Task: estimate the vdW-DF3-opt2 result for NiAs-type AlP.
Answer: electronic DOS in a window of about ±0.4 eV centered on the Fermi energy 0.194 states/eV per atom

Task: estimate the GGA-PBEsol result for Co$_2$RhNi$_2$Al$_5$ in Amm2, No. 38.
Answer: electronic DOS in a window of about ±0.4 eV centered on the Fermi energy 0.489 states/eV per atom

Task: estimate the HISS result for ZrPdSb in Pnma.
Answer: electronic DOS in a window of about ±0.4 eV centered on the Fermi energy 0.337 states/eV per atom

Q: What does r2SCAN meta-GGA give for a neutral Ca vacancy in Ca2RhZn3 in R-3m (24-atom cell)?
A: The electronic DOS in a window of about ±0.4 eV centered on the Fermi energy is 0.498 states/eV per atom.

Task: estimate the GGA-PBEsol result for PtNi$_3$Al$_4$ in I4/mmm, No. 139.
Answer: electronic DOS in a window of about ±0.4 eV centered on the Fermi energy 0.439 states/eV per atom

Task: estimate the N12 result for Cd substituting for Cu in AgCu2O4 in C2/c (1 in 8).
Answer: electronic DOS in a window of about ±0.4 eV centered on the Fermi energy 0.415 states/eV per atom

Q: What does r²SCAN+SOC give for the V$_\text{C}^{×}$ defect in Hf$_2$ZnC in R$\bar{3}$m, No. 166 (28-atom supercell)?
A: The electronic DOS in a window of about ±0.4 eV centered on the Fermi energy is 0.441 states/eV per atom.

Task: estimate the r2SCAN meta-GGA result for the Ir$_\text{Nb}$ defect in a sheet of PdNb$_2$Te$_6$ (1 out of 6).
Answer: electronic DOS in a window of about ±0.4 eV centered on the Fermi energy 0.278 states/eV per atom

Q: What does WC give for the Si$_\text{Sb}$ defect (next to 1 Au, 2 Pt and 1 Sb) in Pt$_3$AuSb$_8$ in R$\bar{3}$, No. 148 (1 out of 16)?
A: The electronic DOS in a window of about ±0.4 eV centered on the Fermi energy is 0.268 states/eV per atom.

Task: estimate the HSE06 hybrid DFT result for the H$_\text{i}^{×}$ defect in Sc$_5$Ir$_3$ in P6$_3$/mcm, No. 193 (32-atom supercell).
Answer: electronic DOS in a window of about ±0.4 eV centered on the Fermi energy 0.582 states/eV per atom

Task: estimate the GGA-PBEsol result for the Mg$_\text{Co}$ defect in C15 NbCo$_2$ (1 out of 16).
Answer: electronic DOS in a window of about ±0.4 eV centered on the Fermi energy 1.448 states/eV per atom

Task: estimate the r2SCAN meta-GGA result for the Ag$_\text{Si}$ defect in tetragonal FeSi$_2$ (1 out of 16).
Answer: electronic DOS in a window of about ±0.4 eV centered on the Fermi energy 0.269 states/eV per atom